Simulation summary

crystal & space group & system & theory & DOS within ~0.4 eV of E$_F$ [states/eV per atom] & near-E$_F$ spin polarization [%] & highest spin moment of any atom [μB] \\
\hline
La2CoPt3Ge4 & P-4m2 & spins ferromagnetic & DFT-PBEsol & 0.547 & -2.24 & 0.983 \\